Calculated properties

DFT (r2SCAN) run on Ba3YSb3 (C2/c, No. 15), Rb_Ba (4-fold site), site fraction 1/12 finished: substitutional energy = 1.8 eV
DFT (r2SCAN) run on Rb2CuAuCl2Br4 (I4/mmm, No. 139), (100) face, 11.1 Å thick layer finished: EA = 5.5 eV
DFT (r2SCAN) run on ZrAu2 (I4/mmm, No. 139), (110) face, 5.0 Å thick layer finished: theoretical energy band gap = 0.0 eV
r²SCAN+rVV10 run on TlAsS2 (P-1, No. 2), freestanding sheet, N = 2 layers finished: ionization energy = 5.1 eV
hybrid DFT (HSE06) run on EuCrO3, (001) film, about 8 Å thick (remark: not the ground state; doubtful) finished: theoretical energy band gap = 0.9 eV
DFT (PBEsol) run on BaCa7Pb16 (Pm) finished: E_f = -0.4 eV/atom
EAM (force field) run on Ti2Ni2Al (P4/mbm, No. 127) finished: C44 = 59.55 GPa, isotropic Poisson ratio (VRH) = 0.391, longitudinal acoustic velocity (polycrystalline average) = 4.801 km/s, transverse elastic wave velocity in the polycrystal = 2.029 km/s, Debye temperature (elastic) = 274.0 K
BEEF-vdW run on Fe3Al (Fm-3m), Co substituting for Fe (next to 8 Fe), 1 in 24 (remark: doubtful: it includes the strain energy of another functional's geometry) finished: substitutional energy = 0.1 eV